Simulation summary

Within PBEsol+U+V, monoclinic MoFeBi2O7 (Cc, monoclinic) (element: Fe) is found to have an average Hubbard interaction ⟨U⟩ by the linear-response (LR) method of 6.42 eV, an average metal–ligand intersite Hubbard V from linear response of 1.20 eV and a d-state share of the valence band edge calculated with PBEsol+U+V of 38 %.
Within r²SCAN, monoclinic AgTi5Ca (P21/m, monoclinic) is found to have a theoretical density of 4.68 g/cm^3, an energy above the convex hull of competing phases of 109 meV/atom, an energy of cohesion of 4.03 eV atom⁻¹ and a DOS at EF of 0.78 per eV per atom.